formula, space group, system, functional, remark, result
intermetallic ScCd7, "Cmcm, orthorhombic", "geometry optimized at the r²SCAN level, axis convention a < c < b", DFT-HSE06, -, G/A (ballistic) across (001) 0.424 ×10¹⁵ S/m²; G/A (ballistic) across (100) 0.413 ×10¹⁵ S/m²; G/A (ballistic) across (010) 0.433 ×10¹⁵ S/m²; G/A (ballistic) across (110) 0.426 ×10¹⁵ S/m²; G/A (ballistic) across (101) 0.420 ×10¹⁵ S/m²; G/A (ballistic) across (011) 0.450 ×10¹⁵ S/m²
scission of surface-bound SiClN(CH3)2 into surface-bound N(CH3)2 and SiCl on the Ni/Si termination of NiSi(111), -, -, RPBE//rev-vdW-DF2, "the surface itself rearranges; the saddle has no imaginary mode on a rigid slab; the barrier may be too low, as DFT didn't follow the whole path", Ea from the adsorbed reactant 0.28 eV